Calculated properties

Formula  Space group  System  Theory  Remark  Result
a free-standing (10-10) film of 6 cation layers cut from wurtzite (P63mc) AlN  -  at -2% biaxial strain, bare  one-shot HSE06 on r²SCAN+rVV10 orbitals and geometries  not checked against measurements  surface energy per unit area (mean of both faces, relative to the equally strained crystal) 2.5 J/m²; energy relative to the bulk wurtzite (P63mc) phase without strain 415.1 meV per cation; energy of the equally strained crystal that it was cut from relative to the bulk wurtzite (P63mc) phase without strain 23.5 meV per cation
Ru (0001), bare  -  reaction RuO4 → RuO3* + O* at a full inhibitor layer of acetic acid (bound by AcOH → C2H3O2* + ½ H2; 7.6 per nm²), A = 1.57 nm² per cell  r²SCAN+rVV10  not checked against measurements; the inhibitors move aside, over an unknown barrier  reaction energy from the separated reactants to the adsorbed products -0.30 eV
gas-phase dissociative electron attachment e⁻ + c-C4H8 → C4H7 (SMILES [CH]1CCC1) + H⁻  -  parent molecule: cyclobutane  CCSD(T)//ωB97X-D3(BJ)  not checked against measurements  thermochemical onset at 0 K 3.50 eV
oxygen interstitial at the coincident-site interface joining RuAl(110) to the Ta-terminated WC-type TaN(0001) face  -  one impurity atom per 1.51 nm², near-coincidence match of 6:10 surface cells, in-plane rotation 24.7°, misfit accommodated by straining TaN 1.6% and -0.5%  RPBE  not checked against measurements; an idealized interface, with no sites tried inside the TaN  segregation energy at the most stable site, relative to an interstitial site in bulk RuAl (negative = favourable) -1.73 eV
hydroxylated rutile SnO2(110), with 4.7 terminal OH and 4.7 bridging OH per nm²  -  reaction O-H* + SiMe3(NMe2) → O-SiMe3* + HNMe2 (SiMe3(NMe2) = (dimethylamino)trimethylsilane), 1.29 nm² periodic slab, gas held at 10 Pa  transition-state theory on HSE06-D3(BJ)//r²SCAN+rVV10  r2SCAN+rVV10 missed its lab check on sticking probabilities; a lower path may exist; a lower, reacted state exists; sensitive to the slab's thickness  common logarithm of the net per-site reaction rate in s⁻¹ at 150 °C, competition from other reactions ignored -3.0; common logarithm of the net per-site reaction rate in s⁻¹ at 250 °C, competition from other reactions ignored -2.9; common logarithm of the net per-site reaction rate in s⁻¹ at 350 °C, competition from other reactions ignored -2.8; common logarithm of the net per-site reaction rate in s⁻¹ at 450 °C, competition from other reactions ignored -2.7
the reaction N(CH3)2* + N2H4* → HN(CH3)2* + NH2NH* on N-terminated ε-TaN(10-11)  -  -  optB88-vdW//rev-vdW-DF2  the same calculation in rev-vdW-DF2 missed its lab check  energy barrier measured from the isolated adsorbed reactants 0.35 eV
a-SiO2 (4.1 OH/nm²)  -  reaction Mo(CO)6 → Mo(CO)5* + CO at a full inhibitor layer of CF3COOH (bound by CF3COOH + OH* → C2O2F3* + H2O; 3.4 per nm²), 1.45 nm² periodic slab, gas held at 10 Pa  transition-state theory on optB88-vdW//r²SCAN+rVV10  not checked against measurements; an unconfirmed saddle; one patch of a glass that a learned potential made; the slab has a lower form; with estimated vibrations  common logarithm of the net per-site reaction rate in s⁻¹ at 150 °C, competition from other reactions ignored -11.5; common logarithm of the net per-site reaction rate in s⁻¹ at 250 °C, competition from other reactions ignored -9.4; common logarithm of the net per-site reaction rate in s⁻¹ at 350 °C, competition from other reactions ignored -7.9
reaction TiCpCl3* + H* → TiCpCl2* + HCl* on Si-terminated C49-TiSi2(021) (axes a < c < b)  -  -  harmonic transition-state theory on RPBE//rev-vdW-DF2  only an estimate, as no saddle converged  log10 of the forward rate coefficient in s⁻¹ per surface site at 200 °C, for unit coverages of the reactants 4.0; log10 of the forward rate coefficient in s⁻¹ per surface site at 300 °C, for unit coverages of the reactants 5.6; log10 of the forward rate coefficient in s⁻¹ per surface site at 400 °C, for unit coverages of the reactants 6.7
Σ27 (552)[1-10] symmetric tilt grain boundary in bcc Ta  -  -  r²SCAN  this method missed its lab check; may depend on the cell's size  γ_GB 1.345 J/m²; excess volume per unit interface area 0.14 Å
bare (111)-oriented copper surface  -  ordered monolayer of the thiol C6HF5S (R-SH → RS* + ½ H2, R = pentafluorophenyl), surface density 2.6 molecules per nm², 1 in each cell  rev-vdW-DF2  this kind of calculation missed its lab check; without the metal adatoms that real thiolates bind; such changes were mostly too negative  work function shift relative to the uncoated surface 0.13 eV
Re/graphene (single adatom)  -  no reaction with the surface  rev-vdW-DF2  the same calculation in r2SCAN+rVV10 missed its lab check  binding energy relative to the free atom (positive = bound) 0.20 eV
gas-phase dissociative ionization e⁻ + HfF3(NMe2) → HfF3 + NMe2⁺ + 2 e⁻  -  -  B2GP-PLYP-D3(BJ)//ωB97X-D3(BJ)  not checked against measurements; a ground state's spin is unsure; the ion is taken intact, though it has a lower isomer  thermochemical onset at 0 K 13.00 eV
O-site C with added F close to the a-Al2O3/a-InGaZnO4 interface  -  1.2 Å into the a-InGaZnO4 from interface 1  HSE  one site in one model; one charge is only metastable; the glass itself may hold the carrier; includes a wider rearrangement of the stack; this method missed its lab check  (+2/+1) charge transition level above the a-InGaZnO4 VBM 2.74 eV
aqueous conversion of [TiO(C3H2O4)(H2O)3] (distorted octahedral, singlet, ligand bound by 2 carboxyl O) to [Ti(C3H3O4)(OH)3(H2O)] (octahedral, singlet, ligand bound by 2 carboxyl O, protonated at carboxyl O)  -  balanced by liquid water; ligand, in any protonation state: malonate  PBE0-D3(BJ)/SMD//B3LYP-D4 with no outer waters  not checked against measurements  ΔG° at 25 °C 6.9 kJ/mol
amorphous multicomponent oxide with In, Ga and Zn cations in a mole ratio of 5:1:6  -  O atom (bonded to 1 In and 3 Zn; 3.11 Å from the defect) at an O vacancy (charge +2; the missing O was bonded to 4 In; nearest metals In at 1.7 Å, In at 2.1 Å, In at 2.3 Å, In at 2.5 Å and Zn at 3.2 Å)  LAK on r²SCAN geometries  such values missed their lab check; a learned potential made the glass; includes a lasting rearrangement of the glass  ¹⁷O quadrupolar coupling constant C_Q 3.55 MHz
non-crystalline In-Ga oxide of metal composition In:Ga = 1:2  -  O atom (bonded to 2 In and 2 Ga; 3.42 Å from the defect) at an O vacancy holding one H (charge -1; as H on metal; the missing O was bonded to 4 In; nearest metals In at 2.0 Å, In at 2.1 Å, In at 2.2 Å, In at 2.8 Å and Ga at 3.3 Å)  r²SCAN  such values missed their lab check; a learned potential made the glass; metals trap two of the electrons, and in HSE06 such forms are almost never as stable as charge +1  ¹⁷O quadrupolar coupling constant C_Q 3.12 MHz; asymmetry parameter of the nuclear quadrupole interaction 0.81
clean (111)-oriented platinum surface  -  one impact of a neutral 4 eV Xe atom, angle to normal: 45°, impact parameters: 1.17 Å and 1.94 Å (two top-layer Pt atoms), slab temperature: 0 K, time: at max. force on projectile  PBEsol on r²SCAN geometries  not checked against measurements; one trajectory, not a mean  potential energy U, with U = 0 for the slab at rest and the projectile infinitely far away 1.32 eV
the reaction Mo(PF2)2(PF3)3* → Mo(PF2)(PF3)3* + PF2* on Mo(110)  -  -  harmonic transition-state theory on rev-vdW-DF2  this method missed its lab check on barriers; a bond is so stretched that an adsorbate may be little more than its pieces; the path may not begin at the reactant's pose  log10 of the forward rate constant in s⁻¹ at 200 °C 9.4; log10 of the forward rate constant in s⁻¹ at 300 °C 10.0; log10 of the forward rate constant in s⁻¹ at 400 °C 10.5
solid Ga2(tmeda)(Me)6  -  molecular crystal, SG P21/c, 2 f.u./primitive cell  PBE0-D4//rev-vdW-DF2  the same calculation in rev-vdW-DF2 missed its lab check on differences between like compounds  sublimation energy excluding zero-point and thermal contributions 114.3 kJ/mol; enthalpy of sublimation at 298 K 107.9 kJ/mol; dispersion component (D4) of the static energy of sublimation 109.6 kJ/mol
amorphous Ta2O5 with 4.7 OH per nm²  -  reaction [C2H5O]* + Ru(EtCp)2 → EtCp* + [C2H5O]Ru(EtCp) (Ru(EtCp)2 = bis(ethylcyclopentadienyl)ruthenium) at a full inhibitor layer of ethanol (bound by EtOH + OH* → C2H5O* + H2O; 4.7 per nm²), 1.27 nm² cell  optB88-vdW//r²SCAN+rVV10  not checked against measurements; one patch of a glass that a learned potential made; the separated products may be too high; the slab has a lower form  energy of the separated products relative to the separated reactants 2.39 eV
zinc blende Ge0.5Si0.5  F-43m  Ta dopant on a Si site (Ta_Si), ordered model, q = +1, Ta relaxed off-site, interstitial–vacancy-like geometry  GGA-PBEsol  from a small supercell, whose images affect the defect strongly; the force constants are rough  minimum principal value of the onsite force-constant tensor Φ_ii of the tantalum atom 12.6 eV/Å²; intermediate principal value of the onsite force-constant tensor Φ_ii of the tantalum atom 15.8 eV/Å²; on-site spring constant k_max of tantalum in the direction of greatest stiffness 17.4 eV/Å²
N(CH3)3-covered Ir(111)  -  in-plane cell area 1.03 nm²  rev-vdW-DF2  -  work function Φ at 3.9 nm⁻² 2.81 eV; q_Bader per adsorbate (average, 3.9 nm⁻²) 0.08 e
symmetric cleavage of gas-phase C2H4 to give CH2 + CH2  -  parent molecule: ethylene  PBE0-D3(BJ)//ωB97X-D3(BJ)  not checked against measurements  bond strength (BDE, 0 K) 7.22 eV
H-passivated Si(100)-2×1 surface made up of H–Si–Si–H dimers  -  band of the rock of CH3 bonded to Si (mixed with the antisymmetric Si-C stretch of CH3 bonded to Si; the 2nd highest in wavenumber of 3 such; 2 modes per cell) at the reacting site after the step Si-H* + SiMe3(NMe2) → Si-SiMe3* + HNMe2, in-plane cell area of 1.2 nm²  GGA-PBEsol  the product may have lower forms  harmonic band position averaged over modes with intensities as weights 723 cm⁻¹